Computed values

Compound, System, Theory, Remark, Result
"(Sr, F) co-doped rutile TiO2 with 1 Sr replacing Ti and 2 F replacing O in 16 formula units", "most stable configuration found, fully relaxed cell, P1 symmetry", r²SCAN+rVV10, not checked against measurements; the rutile cell can't hold a distortion that may lower it, computed bandgap energy 2.33 eV
"tetragonal (P42/nmc) ZrO2 with Y on 12.5% of the cation sites and compensating vacancies on 3.12% of the O sites, with the dopants clustered on neighbouring sites", unstrained Zr28Y4O62 supercell, HSE06 hybrid DFT, not checked against measurements, computed bandgap energy (counting any defect levels) 5.36 eV
polar orthorhombic (Pca21) HfO2 with Ti on 18.8% of the cation sites, "stress-free, one quasi-random Hf26Ti6O64 cell, uniform polarization reversal through the tetragonal structure", HSE06 on r²SCAN+rVV10 geometries, the tetragonal structure is distorted, computed bandgap energy (at the transition state) 4.50 eV
"Al–Sc co-doped polar o-phase ZrO2 (Pca2_1) with Al on 6.25% and Sc on 6.25% of cation sites, compensated by vacancies on 3.12% of O sites", "no applied stress, one SQS realization with cell contents Zr28Al2Sc2O62", HSE06 hybrid DFT, not checked against measurements; the polar phase is strongly distorted; a more distorted form of the stress-free polar phase is lower, computed bandgap energy (counting any defect levels) 5.30 eV
HfO2 (Pca2₁), "(111) film, +3% biaxial strain, homogeneous switching with exchange of the polar and spacer layers", HSE06 on r²SCAN+rVV10 geometries, -, computed bandgap energy (at the transition state) 6.75 eV
tetragonal (P42/nmc) ZrO2 with Al on 6.25% of the cation sites and compensating vacancies on 1.56% of the O sites, "clamped to the polar phase's (111) plane at +2% biaxial strain, in its own lowest orientation, one quasi-random Zr30Al2O63 cell", HSE06 on r²SCAN+rVV10 geometries, "not checked against measurements; the tetragonal cell is distorted, and is tetragonal only on average", computed bandgap energy (counting any defect levels) 5.42 eV
rutile TiO2 codoped with 1 Be_Ti and 2 Ta_Ti per 8 f.u., "lowest-energy config. found, stress = 0, SG Cm", r²SCAN+rVV10, not checked against measurements; the rutile cell is partly reconstructed, computed bandgap energy 2.76 eV
"La–Ge co-doped polar o-phase Hf0.5Zr0.5O2 (Pca2_1) with La on 6.25% and Ge on 3.12% of cation sites, compensated by vacancies on 1.56% of O sites", "no applied stress, one SQS realization with cell contents Zr15Hf14La2GeO63", HSE06 on r²SCAN+rVV10 geometries, not checked against measurements, computed bandgap energy (counting any defect levels) 4.90 eV
rutile TiO2 codoped with 1 Y_Ti and 1 P_Ti per 8 f.u., "most stable configuration found, fully relaxed cell, P1 symmetry", DFT-LDA, not checked against measurements, computed bandgap energy 2.29 eV
"antipolar orthorhombic (Pbca) Hf0.5Zr0.5O2 with La on 6.25% of the cation sites, Ti on 3.12% of the cation sites and compensating vacancies on 1.56% of the O sites", "stress-free, one quasi-random Zr15Hf14La2TiO63 cell", HSE06 on r²SCAN+rVV10 geometries, not checked against measurements, computed bandgap energy (counting any defect levels) 4.73 eV
sphalerite-type GaN with 4.17% Zn occupancy of the cation sites and 4.17% O occupancy of the anion sites, "no applied stress, one SQS realization with cell contents Ga46Zn2N46O2", DFT (PBEsol), the same calculation in HSE06 missed its lab check, computed bandgap energy (counting any defect levels) 1.53 eV
polar orthorhombic (Pca21) HfO2 with La on 6.25% of the cation sites and Mo on 3.12% of the cation sites, "stress-free, one quasi-random Hf29La2MoO64 cell", r²SCAN+rVV10, not checked against measurements, computed bandgap energy (counting any defect levels) 2.14 eV
"(Mg, Ta) co-doped layered hexagonal AlN with 8.33% Mg and 4.17% Ta on the cation sites, layers held flat", "no applied stress, one SQS realization with cell contents Al42Mg4Ta2N48", r2SCAN meta-GGA, the same calculation in HSE06 missed its lab check, computed bandgap energy (counting any defect levels) 2.11 eV
"(La, Cl) co-doped rutile TiO2 with 1 La replacing Ti and 1 Cl replacing O in 8 formula units", "most stable configuration found, fully relaxed cell, orthorhombic Imm2", DFT-LDA, not checked against measurements, computed bandgap energy 2.38 eV
polar orthorhombic (Pca21) Hf0.5Zr0.5O2 with Ce on 12.5% of the cation sites, "(001) film at 0% biaxial strain, one quasi-random Hf14Zr14Ce4O64 cell", r2SCAN meta-GGA, not checked against measurements, computed bandgap energy (counting any defect levels) 2.26 eV
"Hf0.5Zr0.5O2 in the tetragonal P42/nmc structure with Be replacing 3.12% of the cations, charge-balanced by vacancies on 1.56% of the O sites", "film constrained in plane to the (001) net of the polar phase, biaxially strained by +2%, own lowest-energy orientation, alloy modeled by one Zr16Hf15BeO63 SQS", HSE06 on r²SCAN+rVV10 geometries, "not checked against measurements; the tetragonal cell is distorted, and is tetragonal only on average", computed bandgap energy (counting any defect levels) 5.71 eV
Sc-doped wurtzite GaN with Sc on 29.2% of cation sites, "fully relaxed, one Ga34Sc14N48 SQS, lowest unconstrained polarization switching pathway found for 48 f.u.", HSE06 on r²SCAN+rVV10 geometries, -, computed bandgap energy (at the transition state) 3.44 eV
"HfO2 in the tetragonal P42/nmc structure with Cr replacing 6.25% of the cations, charge-balanced by vacancies on 1.56% of the O sites", "no applied stress, one SQS realization with cell contents Hf30Cr2O63", HSE06 hybrid DFT, "not checked against measurements; the tetragonal cell is distorted, and is tetragonal only on average", computed bandgap energy (counting any defect levels) 4.22 eV
Pca2₁ Hf0.5Zr0.5O2 with 6.25% Si on the cation sites, "film constrained in plane to the (001) net of the polar phase, biaxially strained by -2%, own lowest-energy orientation, alloy modeled by one Hf15Zr15Si2O64 SQS", DFT-LDA, not checked against measurements, computed bandgap energy (counting any defect levels) 3.95 eV
polar o-ZrO2 co-doped with cation-site La (3.12%) and anion-site F (1.56%), "stress-free, one Zr31LaO63F SQS, homogeneous ferroelectric reversal, oxygen shifting across the cation planes via the Pbcm phase", HSE06 on r²SCAN+rVV10 geometries, -, computed bandgap energy (at the transition state) 5.46 eV
5-layer stack of WS2 in AbA BaB AcA CaC AcA stacking, "sites labeled bottom to top, uppercase for anions and lowercase for cations", DFT-LDA, not checked against measurements, computed bandgap energy 0.93 eV
In-doped wurtzite Al0.67Sc0.33N with In on 12.5% of cation sites, "stress-free, one Al26Sc16In6N48 SQS, homogeneous ferroelectric reversal along the path through the layered-hexagonal nonpolar reference", HSE06 on r²SCAN+rVV10 geometries, -, computed bandgap energy (at the transition state) 3.00 eV
rutile-structured TiO2 with 1 magnesium substituted for titanium and 1 missing oxygen atom per 8 formula units, "(101) epilayer commensurately strained on RuO2, most stable atomic arrangement identified, sp. gr. P1", r²SCAN+rVV10, not checked against measurements; for one orientation of the dopants, computed bandgap energy 2.58 eV
rutile TiO2 supercell (8 formula units) with 2 Hf substituting for Ti, "single stress-free SQS cell, P1", DFT-LDA, not checked against measurements, computed bandgap energy 2.10 eV
perovskite (SrTiO3)_4 containing 1 substitutional Hf at Ti positions, "coherent (001) epilayer on SrVO3 substrate, SG P4", DD-PBE0 on r²SCAN+rVV10 geometries, not checked against measurements; for one orientation of the dopants, computed bandgap energy 3.88 eV
rock salt AlN with B on 4.17% of the cation sites, "stress-free, one quasi-random Al46B2N48 cell", DFT-LDA, the same calculation in HSE06 missed its lab check, computed bandgap energy (counting any defect levels) 3.36 eV
Y-doped wurtzite AlN with Y on 8.33% of cation sites, "(0001) film, +2% biaxial strain, one Al44Y4N48 SQS", HSE06 on r²SCAN+rVV10 geometries, this method missed its lab check, computed bandgap energy (counting any defect levels) 4.78 eV
"tetragonal (P42/nmc) Hf0.5Zr0.5O2 with La on 6.25% of the cation sites, Sc on 6.25% of the cation sites and compensating vacancies on 3.12% of the O sites", "stress-free, one quasi-random Hf14Zr14La2Sc2O62 cell", HSE06 hybrid DFT, "not checked against measurements; the tetragonal cell is distorted, and is tetragonal only on average", computed bandgap energy (counting any defect levels) 5.60 eV
the 180° domain wall on (010) in polar orthorhombic (Pca21) ZrO2, "with the tetragonal pattern reversed and the polar layers in register, which is locally Pbca, at -1% biaxial strain across the polar axis", r²SCAN+rVV10, not checked against measurements, "computed bandgap energy (of a single domain, on the supercell's k-mesh) 4.40 eV; computed bandgap energy (with the walls, on the supercell's k-mesh) 4.36 eV; valence band maximum relative to that of a single domain -0.01 eV; conduction band edge relative to a single domain's -0.04 eV"
"(Mg, Ta) co-doped layered hexagonal AlN with 25% Mg and 12.5% Ta on the cation sites, layers held flat", "in-plane cell vectors of the wurtzite phase's (0001) plane scaled by +2% biaxial strain, one special quasi-random Al30Mg12Ta6N48 cell", HSE06 on r²SCAN+rVV10 geometries, this method missed its lab check, computed bandgap energy (counting any defect levels) 1.66 eV
non-polar orthorhombic (Pbcn) Hf0.5Zr0.5O2 with Gd on 3.12% of the cation sites and Ta on 3.12% of the cation sites, "stress-free, one quasi-random Hf15Zr15GdTaO64 cell", r²SCAN+rVV10, not checked against measurements; 4f levels left out, computed bandgap energy (counting any defect levels) 4.74 eV
"wurtzite ZnO with Mg on 50% of the cation sites, with the dopants filling whole columns along c", "stress-free, Zn24Mg24O48 cell", HSE06 hybrid DFT, this method missed its lab check, computed bandgap energy (counting any defect levels) 3.71 eV